Calculated properties

| Formula | Space group | Method | Formation energy [eV per atom] |
|---|---|---|---|
| As₂Ga₃P | P3m1, no. 156 | PET-MAD-S 1.6 (machine-learned potential) | -0.46 |
| Ge₇Si | Amm2, no. 38 | DFT (PBEsol) | 0.10 |